DFT results

[r2SCAN+D3(BJ)] CdCl2-type cadmium bromide, neutral cadmium-site vacancy (V_{Cd}), 36-site supercell, μ_Br at the Br-rich limit (remark: doubtful: it includes the strain energy of another functional's geometry): E_form = 1.61 eV
[MACE-MPA-0+D3(BJ) (machine-learned potential)] Ga4TeSeS2 (P3m1, trigonal), neutral gallium-on-tellurium antisite defect (Ga_{Te}), 32-atom cell, μi = μi(pure element): E_form = 1.68 eV